When CoSc$_2$Lu$_4$O$_{12}$ (No. 1) is calculated with r2SCAN+rVV10 (remark: doubtful: it includes the strain energy of another functional's geometry), the energy of formation is -3.20 eV/atom.
We ran r2SCAN-L on Ir$_2$Nb$_3$Hf$_3$ (No. 25) and found that its energy of formation is -0.46 eV/atom.
We ran WC on Al$_2$CuPSe$_2$ (No. 119) (remark: doubtful: it includes the strain energy of another functional's geometry) and found that its energy of formation is -0.57 eV/atom.
We ran r²SCAN on Ir$_2$CoGe$_4$ (No. 12) and found that its energy of formation is -0.21 eV/atom.
We ran AM05 on MgCoRuZr (No. 216) (remark: doubtful: it includes the strain energy of another functional's geometry) and found that its energy of formation is -0.18 eV/atom.
We ran MACE-MPA-0 (machine-learned potential) on Mn7CuN2 (P4/mmm) and found that its energy of formation is -0.21 eV/atom.
We ran vdW-DF-C09 on CdAlZn$_6$Ca$_8$ (No. 65) (remark: doubtful: it includes the strain energy of another functional's geometry) and found that its energy of formation is -0.21 eV/atom.
When Al$_6$In$_2$As$_7$Sb (No. 156) is calculated with PBEsol, the energy of formation is -0.30 eV/atom.